First-principles data

Formula & Case & Method & Remark & Result \\
\hline
reaction of SiHI₂OCH₃ with CH₃OH to form SiI₂(OCH₃)₂ and H₂ in the gas phase & - & transition-state theory with Eckart tunneling on PBE0-D3(BJ)//ωB97X-D3(BJ) & the same calculation in ωB97M-V missed its lab check on rates & log₁₀ of the second-order rate constant (cm³ molecule⁻¹ s⁻¹) in the infinite-pressure limit at 100 °C -28.5; log₁₀ of the second-order rate constant (cm³ molecule⁻¹ s⁻¹) in the infinite-pressure limit at 200 °C -25.8; log₁₀ of the second-order rate constant (cm³ molecule⁻¹ s⁻¹) in the infinite-pressure limit at 300 °C -23.9; log₁₀ of the second-order rate constant (cm³ molecule⁻¹ s⁻¹) in the infinite-pressure limit at 400 °C -22.5 \\
HF/4H-SiC(112̄0) at 7.5 HF nm⁻², from the clean surface & removal of one surface atom as SiF(g), 1.07 nm² cell & r2SCAN+rVV10 & not checked against measurements; an upper bound & lowest-energy removal cost among the sites examined, any ligands taken off the surface 9.42 eV \\